Calculated properties

When the (100) surface of YRh2Sn [I4/mmm] (11.1 Å film) is calculated with HSE06, the density of states within about 0.2 eV of the Fermi level is 0.272 states/eV per atom. We ran LDA on a Sb dopant on a Zn site (SbZn) (site 4 of 5) in MgHg2Zn5S8 [No. 156] (substituted fraction x = 1/15) (remark: doubtful: the moment doesn't fit the electron count, so bands are partly filled on this k-mesh) and found that its net spin moment of the cell is 0.878 μB and its largest spin moment on one atom is 0.210 μB.